Calculated properties

According to DFT-r2SCAN, MgGaF5 (Immm) has an average Bader volume of Mg of 5.2 Å³, an average Bader volume of Ga of 6.2 Å³ and an average Bader volume of F of 14.9 Å³.
At the DFT-r2SCAN level, Rb3Mg2H7 (I4/mmm) shows an average Bader volume of Rb of 26.6 Å³, an average Bader volume of Mg of 6.3 Å³ and an average Bader volume of H of 13.9 Å³.
According to r2SCAN+rVV10, La2C (Cmce) has an average Bader volume of La of 32.4 Å³ and an average Bader volume of C of 17.8 Å³.
At the r2SCAN+U+rVV10 level, Na2AgMnBr6 (P1) shows an average Bader volume of Na of 9.8 Å³, an average Bader volume of Ag of 18.3 Å³, an average Bader volume of Mn of 11.6 Å³ and an average Bader volume of Br of 36.3 Å³.
At the DFT-r2SCAN level, Sr3AgAl4 (Pmmn) shows an average Bader volume of Sr of 22.8 Å³, an average Bader volume of Ag of 32.4 Å³ and an average Bader volume of Al of 32.3 Å³.
At the DFT-r2SCAN level, AgZn4Ga (C2/m) shows an average Bader volume of Ag of 18.6 Å³, an average Bader volume of Zn of 14.6 Å³ and an average Bader volume of Ga of 16.7 Å³.
At the DFT-r2SCAN level, Cs3Ag2YF9 (P-3m1) shows an average Bader volume of Cs of 32.8 Å³, an average Bader volume of Ag of 16.5 Å³, an average Bader volume of Y of 12.1 Å³ and an average Bader volume of F of 15.2 Å³.
At the DFT-r2SCAN level, Ag5S (Cmmm) shows an average Bader volume of Ag of 17.0 Å³ and an average Bader volume of S of 19.7 Å³.
At the r2SCAN+rVV10 level, TaSiSe (P4/nmm) shows an average Bader volume of Ta of 14.3 Å³, an average Bader volume of Si of 14.4 Å³ and an average Bader volume of Se of 26.5 Å³.
At the DFT-r2SCAN level, Ca4AgAu5 (P4/mmm) shows an average Bader volume of Ca of 13.5 Å³, an average Bader volume of Ag of 17.9 Å³ and an average Bader volume of Au of 30.1 Å³.
At the DFT-r2SCAN level, Rb4SrF6 (R-3c) shows an average Bader volume of Rb of 26.4 Å³, an average Bader volume of Sr of 15.8 Å³ and an average Bader volume of F of 18.1 Å³.
At the DFT-r2SCAN level, V2Ru5P (Pbam) shows an average Bader volume of V of 8.8 Å³, an average Bader volume of Ru of 14.9 Å³ and an average Bader volume of P of 12.2 Å³.
According to DFT-r2SCAN, Li2GaAlSi2O8·2H2O (P21) has an average Bader volume of Li of 3.0 Å³, an average Bader volume of Ga of 8.7 Å³, an average Bader volume of Al of 3.5 Å³, an average Bader volume of H of 2.4 Å³, an average Bader volume of Si of 2.8 Å³ and an average Bader volume of O of 18.1 Å³.
At the DFT-r2SCAN level, Lu(SeO3)F (P21/m) shows an average Bader volume of Lu of 11.7 Å³, an average Bader volume of Se of 18.2 Å³, an average Bader volume of O of 16.0 Å³ and an average Bader volume of F of 17.4 Å³.
According to DFT-r2SCAN, Ti4Nb3 (P21/m) has an average Bader volume of Ti of 14.5 Å³ and an average Bader volume of Nb of 21.8 Å³.
At the DFT-r2SCAN level, Ca6Zn16N (Im-3m) shows an average Bader volume of Ca of 13.7 Å³, an average Bader volume of Zn of 19.2 Å³ and an average Bader volume of N of 19.3 Å³.